{"formula": "Li2YScO4", "sg": "I-4m2, No. 119", "xc": "DFT (r2SCAN)", "E_form [eV per atom]": -3.2}